First-principles data

We ran r2SCAN on Sn₂Au₂Ba (space group I4/mmm) and found that its electric field gradient (EFG) Vzz at barium nuclei is -1.28 ×10²¹ V/m², its asymmetry parameter of the electric field gradient at Ba is 0.00, its magnitude of the Ba quadrupole coupling constant is 7.28 MHz, its frequency of the uppermost Ba NQR line is 3.64 MHz, its electric field gradient (EFG) Vzz at tin nuclei is 8.37 ×10²¹ V/m² and its asymmetry parameter of the electric field gradient at Sn is 0.00.

When InSrBa₃ (space group Pmma) is calculated with r2SCAN, the electric field gradient (EFG) Vzz at strontium nuclei is -3.68 ×10²¹ V/m², the asymmetry parameter of the electric field gradient at Sr is 0.54, the magnitude of the Sr quadrupole coupling constant is 27.1 MHz, the frequency of the uppermost Sr NQR line is 4.41 MHz, the electric field gradient (EFG) Vzz at indium nuclei is 6.95 ×10²¹ V/m² and the asymmetry parameter of the electric field gradient at In is 0.79.

We ran r2SCAN+rVV10 on Cs4RbCl5 (space group Immm) and found that its electric field gradient (EFG) Vzz at rubidium nuclei is -1.74 ×10²¹ V/m², its asymmetry parameter of the electric field gradient at Rb is 0.73, its magnitude of the Rb quadrupole coupling constant is 5.61 MHz and its frequency of the uppermost Rb NQR line is 3.04 MHz.

We ran r2SCAN on Ga₄ZnIr₅ (space group P4/mmm) and found that its electric field gradient (EFG) Vzz at zinc nuclei is 0.86 ×10²¹ V/m², its asymmetry parameter of the electric field gradient at Zn is 0.00, its magnitude of the Zn quadrupole coupling constant is 2.53 MHz and its frequency of the uppermost Zn NQR line is 0.759 MHz.

When AlZn₄Mg₂Ba (space group R3̄m) is calculated with r2SCAN, the electric field gradient (EFG) Vzz at barium nuclei is -5.23 ×10²¹ V/m², the asymmetry parameter of the electric field gradient at Ba is 0.00, the magnitude of the Ba quadrupole coupling constant is 29.8 MHz, the frequency of the uppermost Ba NQR line is 14.9 MHz, the electric field gradient (EFG) Vzz at magnesium nuclei is 0.99 ×10²¹ V/m² and the asymmetry parameter of the electric field gradient at Mg is 0.00.

We ran r2SCAN on Cu4SeS3 (space group Pmn21) and found that its electric field gradient (EFG) Vzz at selenium nuclei is -9.40 ×10²¹ V/m² and its asymmetry parameter of the electric field gradient at Se is 0.09.

When Sm₂O₂CN₂ (space group P3̄m1) is calculated with r2SCAN, the electric field gradient (EFG) Vzz at nitrogen nuclei is 1.42 ×10²¹ V/m², the asymmetry parameter of the electric field gradient at N is 0.00, the magnitude of the N quadrupole coupling constant is 0.703 MHz and the frequency of the uppermost N NQR line is 0.527 MHz.

We ran r2SCAN+rVV10 on PaTl₂Rb₃Se₆ (space group C2/m) and found that its electric field gradient (EFG) Vzz at thallium nuclei is -2.91 ×10²¹ V/m² and its asymmetry parameter of the electric field gradient at Tl is 0.12.

We ran r2SCAN on Ga₂CuIr₂CoTi₂ (space group P4̄m2) and found that its electric field gradient (EFG) Vzz at gallium nuclei is -0.65 ×10²¹ V/m², its asymmetry parameter of the electric field gradient at Ga is 0.80, its magnitude of the Ga quadrupole coupling constant is 2.70 MHz and its frequency of the uppermost Ga NQR line is 1.48 MHz.

We ran r2SCAN on CaLa2PdIn3Ge2 (space group Amm2) and found that its electric field gradient (EFG) Vzz at germanium nuclei is -13.4 ×10²¹ V/m², its asymmetry parameter of the electric field gradient at Ge is 0.26, its magnitude of the Ge quadrupole coupling constant is 63.6 MHz and its frequency of the uppermost Ge NQR line is 10.5 MHz.

We ran r2SCAN on SnPt (space group Pnma) and found that its electric field gradient (EFG) Vzz at tin nuclei is 10.1 ×10²¹ V/m² and its asymmetry parameter of the electric field gradient at Sn is 0.76.

We ran r2SCAN on RhRuTa₂ (space group C2/m) and found that its electric field gradient (EFG) Vzz at ruthenium nuclei is -3.12 ×10²¹ V/m², its asymmetry parameter of the electric field gradient at Ru is 0.87, its magnitude of the Ru quadrupole coupling constant is 34.7 MHz, its frequency of the uppermost Ru NQR line is 9.38 MHz, its electric field gradient (EFG) Vzz at rhodium nuclei is -5.67 ×10²¹ V/m² and its asymmetry parameter of the electric field gradient at Rh is 0.05.

We ran r2SCAN+U on CoBiF₆ (space group P1̄) and found that its electric field gradient (EFG) Vzz at bismuth nuclei is -6.99 ×10²¹ V/m², its asymmetry parameter of the electric field gradient at Bi is 0.17, its magnitude of the Bi quadrupole coupling constant is 71.3 MHz, its frequency of the uppermost Bi NQR line is 11.9 MHz, its electric field gradient (EFG) Vzz at cobalt nuclei is 24.0 ×10²¹ V/m² and its asymmetry parameter of the electric field gradient at Co is 0.07.

When Ta5Cu4Si4 (space group I4/m) is calculated with r2SCAN, the electric field gradient (EFG) Vzz at copper nuclei is -1.09 ×10²¹ V/m², the asymmetry parameter of the electric field gradient at Cu is 0.08, the magnitude of the Cu quadrupole coupling constant is 5.82 MHz, the frequency of the uppermost Cu NQR line is 2.92 MHz, the electric field gradient (EFG) Vzz at silicon nuclei is 0.81 ×10²¹ V/m² and the asymmetry parameter of the electric field gradient at Si is 0.06.

When Zr3NiGa3 (space group C2/m) is calculated with r2SCAN, the electric field gradient (EFG) Vzz at nickel nuclei is 3.71 ×10²¹ V/m², the asymmetry parameter of the electric field gradient at Ni is 0.40, the magnitude of the Ni quadrupole coupling constant is 14.5 MHz and the frequency of the uppermost Ni NQR line is 7.46 MHz.

When FeSrPoO₆ (space group C2) is calculated with r2SCAN+U, the electric field gradient (EFG) Vzz at polonium nuclei is 18.0 ×10²¹ V/m² and the asymmetry parameter of the electric field gradient at Po is 0.58.

We ran r2SCAN+rVV10 on Cs₈HI₄Br₃ (space group R3̄m) and found that its electric field gradient (EFG) Vzz at hydrogen nuclei is -0.006 ×10²¹ V/m², its asymmetry parameter of the electric field gradient at H is 0.00, its magnitude of the H quadrupole coupling constant is 0.0004 MHz, its frequency of the uppermost H NQR line is 0.0003 MHz, its electric field gradient (EFG) Vzz at bromine nuclei is -1.12 ×10²¹ V/m² and its asymmetry parameter of the electric field gradient at Br is 0.67.

We ran r2SCAN on KZn₂BO₃Cl₂ (space group R32) and found that its electric field gradient (EFG) Vzz at potassium nuclei is 1.26 ×10²¹ V/m², its asymmetry parameter of the electric field gradient at K is 0.00, its magnitude of the K quadrupole coupling constant is 1.84 MHz, its frequency of the uppermost K NQR line is 0.918 MHz, its electric field gradient (EFG) Vzz at zinc nuclei is 0.51 ×10²¹ V/m² and its asymmetry parameter of the electric field gradient at Zn is 0.00.

We ran r2SCAN on TiNaKO₃ (space group C2/c) and found that its electric field gradient (EFG) Vzz at potassium nuclei is 2.41 ×10²¹ V/m², its asymmetry parameter of the electric field gradient at K is 0.33, its magnitude of the K quadrupole coupling constant is 3.52 MHz, its frequency of the uppermost K NQR line is 1.79 MHz, its electric field gradient (EFG) Vzz at sodium nuclei is -0.61 ×10²¹ V/m² and its asymmetry parameter of the electric field gradient at Na is 0.83.

When RbYZnBr6 (space group P312) is calculated with r2SCAN+rVV10, the electric field gradient (EFG) Vzz at zinc nuclei is -0.48 ×10²¹ V/m², the asymmetry parameter of the electric field gradient at Zn is 0.00, the magnitude of the Zn quadrupole coupling constant is 1.42 MHz, the frequency of the uppermost Zn NQR line is 0.425 MHz, the electric field gradient (EFG) Vzz at bromine nuclei is -12.8 ×10²¹ V/m² and the asymmetry parameter of the electric field gradient at Br is 0.81.

We ran r2SCAN+rVV10 on Ce₂LaK₃Se₆ (space group C2/m) and found that its electric field gradient (EFG) Vzz at lanthanum nuclei is 4.27 ×10²¹ V/m², its asymmetry parameter of the electric field gradient at La is 0.01, its magnitude of the La quadrupole coupling constant is 21.3 MHz and its frequency of the uppermost La NQR line is 4.55 MHz.

We ran r2SCAN+U on SrCu(OH)4·H2O (space group P2/c) and found that its electric field gradient (EFG) Vzz at strontium nuclei is 6.38 ×10²¹ V/m², its asymmetry parameter of the electric field gradient at Sr is 0.50, its magnitude of the Sr quadrupole coupling constant is 47.0 MHz, its frequency of the uppermost Sr NQR line is 7.68 MHz, its electric field gradient (EFG) Vzz at copper nuclei is -6.63 ×10²¹ V/m² and its asymmetry parameter of the electric field gradient at Cu is 0.26.

When Ga₂Pd₈Fe (space group C2/m) is calculated with r2SCAN, the electric field gradient (EFG) Vzz at iron nuclei is -4.96 ×10²¹ V/m², the asymmetry parameter of the electric field gradient at Fe is 0.49, the electric field gradient (EFG) Vzz at gallium nuclei is -3.47 ×10²¹ V/m², the asymmetry parameter of the electric field gradient at Ga is 0.98, the magnitude of the Ga quadrupole coupling constant is 14.3 MHz and the frequency of the uppermost Ga NQR line is 8.24 MHz.

When CoCu₃S₄ (space group P4̄3m) is calculated with r2SCAN, the electric field gradient (EFG) Vzz at copper nuclei is -1.91 ×10²¹ V/m², the asymmetry parameter of the electric field gradient at Cu is 0.00, the magnitude of the Cu quadrupole coupling constant is 10.1 MHz, the frequency of the uppermost Cu NQR line is 5.07 MHz, the electric field gradient (EFG) Vzz at cobalt nuclei is 0.11 ×10²¹ V/m² and the asymmetry parameter of the electric field gradient at Co is 0.00.